a-InGaZnO4 (low density, 5.53 g/cc), In atom (neighbours O at 2.01, 2.11, 2.17, 2.19 and 2.20 Å; nearest metal In at 3.13 Å; 2.55 Å from the defect) at interstitial H (charge +1; as a hydroxyl; nearest metals In at 2.5 Å, Zn at 2.6 Å, In at 2.6 Å, Zn at 2.7 Å and Ga at 2.9 Å) / LAK ΔSCF on r²SCAN geometries (remark: not checked against measurements; a learned potential made the glass; includes a lasting rearrangement of the glass; without the cell's charged background, about 0.2 eV higher per unit of positive charge) / In 3d core-level binding energy shift relative to the In average in the defect-free film: 0.21 eV